Computed values

DFT (PBEsol) predicts that BiRuO3 (space group R3c, No. 161) has a bulk modulus of 187 GPa.

PET-OMat-S (machine-learned potential) gives MoRu3 (space group Pm-3m, No. 221) a bulk modulus of 283 GPa.

PET-OMAD-S (machine-learned potential) predicts that Ag3Zn (space group Pm-3m, No. 221) has a bulk modulus of 111 GPa.

DFT (PBEsol) gives FeSi (space group P63/mmc) (started as NiAs type) a bulk modulus of 230 GPa. In the lab, FeSi (phase not stated) shows a bulk modulus of 172 GPa (isothermal, K' fixed at 4.0, P-V-T X-ray diffraction).

DFT (r2SCAN) predicts that zinc-blende indium monoantimonide (space group F-43m, No. 216) has a bulk modulus of 44 GPa. When it is measured, the bulk modulus is 48 GPa (zincblende, low-temperature limit).

GFN1-xTB (tight binding) predicts that NbW2MoS8 (space group P-6m2) has a bulk modulus of 58 GPa.

DFT (PBE) gives CsPbCl2Br (space group P4/mmm) a bulk modulus of 21 GPa.

MACE-MPA-0 (machine-learned potential) predicts that CoAg (space group P-6m2) has a bulk modulus of 135 GPa.

DFT (PBEsol) predicts that Ga4SnSiO10 (space group Amm2, No. 38) has a bulk modulus of 188 GPa.

MACE-MPA-0 (machine-learned potential) predicts that Mg2CdZn2O5 (space group R3m, No. 160) has a bulk modulus of 106 GPa.

PET-OMat-S+D3(BJ) (machine-learned potential) predicts that CdI2-type anhydrous magnesium chloride has a bulk modulus of 24 GPa.

DFT (PBEsol) predicts that GaAl2BAs4 (space group Pmm2, No. 25) has a bulk modulus of 82 GPa.